Hf2BCl2 (P63/mmc) by r²SCAN+rVV10 -> current spin polarization P (majority minus minority) 0.0 %, Fermi velocity (RMS average) 4.27 10⁵ m/s, ωp,min over all directions 0.53 eV, ρλ product 26.1 10⁻¹⁶ Ω m², ρ × λ (best axis) 17.7 10⁻¹⁶ Ω m², resistivity scaling figure of merit ρ0 × λ (worst axis) 452.6 10⁻¹⁶ Ω m²
KBF4 (F-43m, no. 216) by r2SCAN meta-GGA (remark: without LO-TO splitting) -> highest Γ-point phonon frequency 1073 cm⁻¹
TlIO3 (R3m, no. 160) by r²SCAN+rVV10 (remark: without LO-TO splitting) -> highest Γ-point phonon frequency 738 cm⁻¹
ReAlGe (I4mm) by r2SCAN meta-GGA -> signed distance to the hull of all other phases (positive above) -21 meV atom⁻¹
WTe2O7 (Pmn2_1, no. 31) by r²SCAN+D4 -> formation energy from the elements -1.53 eV per atom
Rb2AgTaS4 (Fddd) by r²SCAN+rVV10 -> net spin moment 0.00 μ_B/atom
AsSeI (Pmn2_1, no. 31) by r2SCAN meta-GGA -> net spin moment 0.00 μ_B/atom
monoclinic Ga2O3 by HSE06 hybrid DFT -> net spin moment 0.00 μ_B/atom
Li2MgIn3 (Pmma, no. 51) by r2SCAN meta-GGA -> volumetric mass density 5.05 g/cm3, signed distance to the hull of all other phases (positive above) 27 meV atom⁻¹, E_coh per atom 2.28 eV per atom, N(EF) 0.32 per eV per atom
Li3Al2Nb3O12 (R-3, no. 148) by HSE06 hybrid DFT -> calculated minimum direct energy gap 3.25 eV
RbBiSe2 (R-3m, no. 166), temperature: 300 by Boltzmann equation in PET-MAD, on a structure that the potential relaxed and DFT didn't -> average κL at 300 K (MLIP, BTE) 1.21 W/(m K), MLIP-BTE lattice thermal conductivity κL in the best-conducting direction at 300 K 1.32 W/(m K), lowest directional lattice thermal conductivity at 300 K from the Boltzmann transport equation with a machine-learning interatomic potential 1.00 W/(m K), ratio of maximum to minimum directional lattice thermal conductivity at 300 K from the Boltzmann transport equation with a machine learning interatomic potential 1.31, direction-averaged LTC in the isotopically pure limit at 300 K (MLP-based phonon BTE) 1.22 W/(m K), average phonon linewidth-to-frequency ratio at 300 K from the Boltzmann transport equation with a machine-learned interatomic potential 6.9 %
1T-TaS2 (P-3m1) by vdW-DF3-opt2 -> volumetric mass density 7.15 g/cm3, signed distance to the hull of all other phases (positive above) 21 meV atom⁻¹, N(EF) 0.50 per eV per atom [experiment: density = 7.1 g/cm³ (1s, pycnometry)]
Dy3AgSiSe7 (P63), temperature: 300 by r²SCAN+rVV10 -> lattice contribution to the c-axis thermal conductivity at 300 K from Boltzmann transport theory at the r2SCAN level 1.57 W/(m K)
H2OF3 (C2, no. 5) by r²SCAN+rVV10 -> calculated energy band gap 3.66 eV
Pd5SbAs (P4/mmm, no. 123) by r2SCAN meta-GGA -> width of the photon-energy range with indefinite permittivity 0.00 eV, C*ab 6, perceptual lightness L* 79, a* value 0.00, colour coordinate b* 6, lowest principal plasma energy 4.65 eV
K2Sn2O3 (I213) by HSE06 hybrid DFT -> calculated minimum direct energy gap 1.89 eV, calculated fundamental gap including spin–orbit effects 1.76 eV